When the NbTiN₂ (101̄0) surface (P3̄m1) (10.1 Å film) is calculated with AM05, the workfunction is 3.62 eV. When the hexagonal vanadium disilicide (0001) surface (12.6 Å film) is calculated with DFT-LDA (remark: doubtful), the workfunction is 4.38 eV. When VSi2 (P6222) is measured, the work function is 3.2 eV (298 K). We ran rev-vdW-DF2 on a sheet of ZrSnS2Se2 (P2/m) (1 layer) and found that its workfunction is 6.30 eV. We ran DFT (PBE) on the NiAs-type scandium monotelluride (101̄0) surface (P6₃/mmc) (3.5 Å film) and found that its workfunction is 3.71 eV.